formula & symmetry & system & functional & remark & result \\
\hline
A-type lanthanum sesquioxide & - & Ge–Ge defect pair (GeLa–GeLa), charge -1, spin 1/2, about C1 symmetry, nucleus: Ge with 3 O at 1.93 to 1.97 Å, part of the defect, 4.18 Å from the atom with the most spin & DFT-HSE06 & this charge is never the stable one & germanium-73 quadrupole coupling constant (QCC) 67.0 MHz; η_Q 0.58; Voronoi spin population of the atom 0.000 electrons \\
rutile germanium(IV) oxide & - & Cu dopant on a Ge site (CuGe), charge 0, spin 3/2, about Cs symmetry, nucleus: Ge with 6 O at 1.82 to 1.97 Å, 2.95 Å from the atom with the most spin & DD-PBE0 on HSE06 geometries & - & germanium-73 quadrupole coupling constant (QCC) 24.8 MHz; Voronoi spin population of the atom -0.008 electrons \\
beta-gallium sesquioxide & C2/m & Fe–Ge defect pair (FeGa–GeGa), charge 0, spin 2, on the Ga site with 4 O at a mean 1.84 Å and the Ga site with 6 O at a mean 2.00 Å, about C1 symmetry, nucleus: Ge with 4 O at 1.73 to 1.78 Å, part of the defect, 3.32 Å from the atom with the most spin & r²SCAN on HSE06 geometries & - & germanium-73 quadrupole coupling constant (QCC) 25.8 MHz; Voronoi spin population of the atom 0.004 electrons \\
C-type yttrium sesquioxide & - & Ge–H defect pair (Ge_{Y}–H_{i}), charge -1, spin 1/2, on the Y site with 6 O at a mean 2.28 Å, about C1 symmetry, nucleus: Ge with 2 O at 1.92 to 1.93 Å, part of the defect and with the most spin & DFT-HSE06 & this charge is never the stable one & germanium-73 quadrupole coupling constant (QCC) 56.2 MHz; η_Q 0.49; Voronoi spin population of the atom 0.452 electrons; p-projected spin magnetization within the atom's PAW sphere 0.270 electrons; atomic d spin population ρ_d (PAW sphere) 0.003 electrons \\